{"formula": "C13H15O4P", "sg": "P21", "xc": "r²SCAN+rVV10", "energy above hull [meV/atom]": 132, "cohesive energy [eV/atom]": 4.93, "density [g/cm³]": 1.49}